Calculated properties

a mean-field microkinetic model on rev-vdW-DF2 (worse than guessing on published processes) predicts that thermal ALD growth of ScSi on Sc,Si-terminated ScSi (010) (c < a < b) with ScI3 as the first reactant and SiH3N(CH3)2 as the second (doses: 10 Pa for 2 s then 100 Pa for 10 s, with 5 s purges) (remark: this model missed its lab check; the model has no silicide that is richer in Si; no growth of ScSi; that may be false, as this functional puts deposition too far uphill; growth may be false, as a reactant would probably just condense) has a net Sc growth per cycle (100 °C) of 0.00 atoms/nm², a net Sc growth per cycle (200 °C) of 0.00 atoms/nm² and a net Sc growth per cycle (300 °C) of 0.00 atoms/nm².